Simulation summary

1. supported Ni_6 cluster on bare TiN(111), Ti-terminated, putative global minimum, unreacted with the surface: r2SCAN+rVV10 (remark: this method missed its lab check; the slab's magnetism may be an artefact) formation energy per atom relative to the bulk metal -0.01 eV, average energy per atom needed to remove all atoms of the cluster from the surface to vacuum as free atoms 4.86 eV, fragmentation energy, N → 4 + 2 atoms, both fragments adsorbed 0.92 eV, fragmentation energy, N → 3 + 3 atoms, both fragments adsorbed 0.72 eV